amorphous In-Ga oxide (In:Ga = 3:1), O atom (neighbours Ga at 1.89 Å (which has 4 O), Ga at 1.91 Å (3 O), In at 2.38 Å (6 O), In at 2.44 Å (7 O); 3.16 Å from the defect) at an O vacancy with one H 2.6 Å away (charge 0; as H on metal; the missing O was bonded to 2 In and 1 Ga; the metals nearest to the vacant site are Ga at 1.9 Å, In at 2.3 Å, In at 2.3 Å, Ga at 3.0 Å and In at 3.4 Å) | LAK on r²SCAN geometries (remark: not checked against measurements; a learned potential made the glass; this form is never the stable one in HSE06) | ¹⁷O isotropic hyperfine coupling constant: -41.9 MHz | smallest-magnitude principal component of the oxygen-17 hyperfine interaction: -31.5 MHz | principal ¹⁷O hyperfine coupling constant of intermediate magnitude: -31.6 MHz | largest-magnitude principal value of the ¹⁷O hyperfine tensor: -62.6 MHz
In-Ga-Zn oxide (amorphous, 5:1:6 metal atomic ratio), O atom (neighbours Zn at 2.05 Å (which has 4 O), In at 2.15 Å (6 O), In at 2.20 Å (5 O), In at 2.31 Å (5 O); 3.27 Å from the defect) at an O vacancy holding one H (charge 0; as H on metal; the missing O was bonded to 1 In, 1 Ga and 2 Zn; nearest metals Ga at 1.6 Å, In at 2.0 Å, Zn at 2.6 Å, Zn at 2.7 Å and Zn at 2.7 Å) | r2SCAN meta-GGA (remark: not checked against measurements; a learned potential made the glass; it may ionize in a larger cell; this form is never the stable one in HSE06) | ¹⁷O isotropic hyperfine coupling constant: -56.7 MHz | smallest-magnitude principal component of the oxygen-17 hyperfine interaction: -47.0 MHz | principal ¹⁷O hyperfine coupling constant of intermediate magnitude: -47.1 MHz | largest-magnitude principal value of the ¹⁷O hyperfine tensor: -76.0 MHz
a-GaZnO (Ga:Zn = 5:1), O atom (neighbours Ga at 1.83 Å (which has 4 O), Ga at 1.94 Å (4 O), Ga at 2.09 Å (5 O); 3.92 Å from the defect) at an O vacancy (charge +1; the missing O was bonded to 4 Ga; nearest metals Ga at 1.8 Å, Ga at 2.0 Å, Ga at 2.2 Å, Ga at 2.4 Å and Ga at 3.0 Å) | LAK on r²SCAN geometries (remark: not checked against measurements; a learned potential made the glass; this form is never the stable one in HSE06) | ¹⁷O isotropic hyperfine coupling constant: -117 MHz | smallest-magnitude principal component of the oxygen-17 hyperfine interaction: -107 MHz | principal ¹⁷O hyperfine coupling constant of intermediate magnitude: -108 MHz | largest-magnitude principal value of the ¹⁷O hyperfine tensor: -137 MHz
a-InGaO (In:Ga = 1:5), O atom (neighbours Ga at 1.82 Å (which has 3 O), Ga at 1.87 Å (4 O), Ga at 1.91 Å (5 O); 3.06 Å from the defect) at an O vacancy holding one H (charge 0; as H on metal; the missing O was bonded to 1 In and 2 Ga; nearest metals Ga at 1.8 Å, Ga at 2.2 Å, In at 2.2 Å, Ga at 2.9 Å and Ga at 3.3 Å) | LAK on r²SCAN geometries (remark: not checked against measurements; a learned potential made the glass; it may ionize in a larger cell; this form is never the stable one in HSE06) | ¹⁷O isotropic hyperfine coupling constant: -58.5 MHz | smallest-magnitude principal component of the oxygen-17 hyperfine interaction: -50.8 MHz | principal ¹⁷O hyperfine coupling constant of intermediate magnitude: -51.1 MHz | largest-magnitude principal value of the ¹⁷O hyperfine tensor: -73.6 MHz
In-Ga-Zn oxide (amorphous, 1:3:6 metal atomic ratio), O atom (neighbours Ga at 1.87 Å (which has 3 O), Zn at 1.88 Å (3 O), Zn at 2.10 Å (4 O), Zn at 2.23 Å (4 O); 4.03 Å from the defect) at an O vacancy holding one H (charge 0; as H on metal; the missing O was bonded to 2 Ga and 2 Zn; nearest metals Zn at 2.0 Å, Zn at 2.1 Å, Ga at 2.1 Å, Ga at 2.3 Å and Zn at 3.1 Å) | HSE06 on r²SCAN geometries (remark: not checked against measurements; a learned potential made the glass; this form is never the stable one in HSE06) | ¹⁷O isotropic hyperfine coupling constant: -36.6 MHz | smallest-magnitude principal component of the oxygen-17 hyperfine interaction: -24.1 MHz | principal ¹⁷O hyperfine coupling constant of intermediate magnitude: -24.5 MHz | largest-magnitude principal value of the ¹⁷O hyperfine tensor: -61.4 MHz